Calculated properties

compound & symmetry & theory & remark & result \\
\hline
Pb3GeO5 & P21 & r2SCAN & signs depend on the cell's orientation & r61 (ionic) 1.08 pm/V; r63 (ionic) 1.07 pm/V; r32 (ionic) -0.74 pm/V; r43 (ionic) -0.59 pm/V; r22 (ionic) -0.88 pm/V; r52 (ionic) -0.29 pm/V \\
Zn2GeS4 & I-42m & r2SCAN & signs depend on the cell's orientation & r41 (ionic) -0.61 pm/V; r63 (ionic) -0.34 pm/V \\
Sm3CuSiS7 & P63 & r2SCAN & signs depend on the cell's orientation & r33 (ionic) -0.94 pm/V; r13 (ionic) 0.47 pm/V; r51 (ionic) 0.01 pm/V; r41 (ionic) 0.01 pm/V \\
AgCu$_{2}$PS$_{4}$ & I$\bar{4}$2m, no. 121 & r2SCAN & signs depend on the cell's orientation & r41 (ionic) 0.66 pm/V; r63 (ionic) 0.51 pm/V \\
Cu$_{3}$VTe$_{3}$Se & R3m, no. 160 & r2SCAN & signs depend on the cell's orientation & r33 (ionic) -0.57 pm/V; r22 (ionic) 0.45 pm/V; r13 (ionic) 0.47 pm/V; r51 (ionic) 0.07 pm/V \\
BaLa2Ge2S8 & Cc & r2SCAN and r2SCAN+rVV10 & signs depend on the cell's orientation & r11 (ionic) 0.09 pm/V; r31 (ionic) 0.77 pm/V; r13 (ionic) -0.42 pm/V; r33 (ionic) -0.42 pm/V; r21 (ionic) 0.18 pm/V; r62 (ionic) 0.16 pm/V \\
CdBe$_{2}$Se$_{3}$ & Fdd2, no. 43 & r2SCAN & signs depend on the cell's orientation & r13 (ionic) 0.12 pm/V; r23 (ionic) -0.06 pm/V; r42 (ionic) 0.15 pm/V; r51 (ionic) -0.30 pm/V; r33 (ionic) -0.17 pm/V \\
Zr$_{7}$O$_{11}$N$_{2}$ & P1, no. 1 & r2SCAN & signs depend on the cell's orientation & r33 (ionic) -1.34 pm/V; r23 (ionic) 1.51 pm/V; r13 (ionic) 1.47 pm/V; r51 (ionic) 1.05 pm/V; r11 (ionic) -1.02 pm/V; r42 (ionic) 0.50 pm/V \\
barium nitridoborate (Ba$_{3}$B$_{2}$N$_{4}$) & P2$_{1}$2$_{1}$2$_{1}$, no. 19 & r2SCAN & signs depend on the cell's orientation & r52 (ionic) -0.82 pm/V; r63 (ionic) -0.34 pm/V; r41 (ionic) -0.16 pm/V \\
CaZnSiO$_{4}$·H$_{2}$O & Cc, no. 9 & r2SCAN & signs depend on the cell's orientation & r23 (ionic) 0.67 pm/V; r51 (ionic) -0.58 pm/V; r11 (ionic) -0.76 pm/V; r13 (ionic) -0.45 pm/V; r42 (ionic) 0.27 pm/V; r62 (ionic) -0.38 pm/V \\
HgTe & P3221 & r2SCAN and r2SCAN+rVV10 & signs depend on the cell's orientation & r11 (ionic) 2.18 pm/V; r41 (ionic) -2.15 pm/V \\
Sr$_{2}$BiAlS$_{5}$ & Cmc2$_{1}$, no. 36 & r2SCAN & signs depend on the cell's orientation & r51 (ionic) -4.73 pm/V; r23 (ionic) -2.66 pm/V; r33 (ionic) -1.49 pm/V; r13 (ionic) -1.60 pm/V; r42 (ionic) 0.33 pm/V \\
Sr$_{7}$H$_{12}$Cl$_{2}$ & P$\bar{6}$, no. 174 & r2SCAN & signs depend on the cell's orientation & r11 (ionic) -0.06 pm/V; r22 (ionic) 0.05 pm/V \\
AgCuIn$_{2}$Sn$_{2}$S$_{8}$ & Imm2, no. 44 & r2SCAN & signs depend on the cell's orientation & r33 (ionic) 0.12 pm/V; r23 (ionic) -0.74 pm/V; r13 (ionic) 0.15 pm/V; r51 (ionic) 0.17 pm/V; r42 (ionic) -1.38 pm/V \\
NbRhSn & F$\bar{4}$3m, no. 216 & r2SCAN & signs depend on the cell's orientation & r41 (ionic) -0.95 pm/V \\
Sr$_{2}$ZnSnS$_{5}$ & Cmc2$_{1}$, no. 36 & r2SCAN & signs depend on the cell's orientation & r13 (ionic) 0.47 pm/V; r23 (ionic) -0.26 pm/V; r51 (ionic) -0.10 pm/V; r42 (ionic) 0.64 pm/V; r33 (ionic) -1.63 pm/V \\